DFT results

B3LYP run on monoclinic ordered CaSn0.5Si0.5O3 (space group C2/m) finished: θ_D from the mean sound velocity = 644.2 K
PBEsol run on monoclinic Cu8Au2Si (space group C2/m) finished: θ_D from the mean sound velocity = 272.2 K
PBEsol run on monoclinic BiAg5Te6 (space group C2/m) finished: θ_D from the mean sound velocity = 185.0 K
SevenNet-0 (machine-learned potential) run on CsRb4CuSb2 (space group R-3m) finished: θ_D from the mean sound velocity = 100.6 K
PBEsol run on MgCdTeS (space group Cm) finished: θ_D from the mean sound velocity = 201.9 K
HSE06 run on Rh2ZnPdBi8 (space group I4/mmm) finished: θ_D from the mean sound velocity = 171.4 K
PBEsol run on rhombohedral SnKF3 (space group R-3) finished: θ_D from the mean sound velocity = 180.6 K
PBEsol run on monoclinic MgAs4 (space group P2_1/c) finished: θ_D from the mean sound velocity = 278.1 K